DFT results

formula; system; functional; remark; initial-state O 1s binding-energy shift (relative to its element's mean in the defect-free film) [eV]; initial-state O 1s binding-energy shift (relative to the same atom without the defect) [eV]
a-InGaZnO4; "O atom (bonded to 2 Ga and 1 Zn; 2.73 Å from the defect) at interstitial H (charge -1; as H on metal; nearest metals In at 1.9 Å, In at 1.9 Å, Ga at 2.8 Å, Ga at 2.8 Å and Zn at 3.2 Å)"; r2SCAN meta-GGA; "not checked against measurements; a learned potential made the glass; usually not the lowest form at this charge; includes a lasting rearrangement of the glass; without the cell's charged background, about 0.2 eV higher per unit of positive charge; with the core hole its sign may differ"; 0.06; -0.05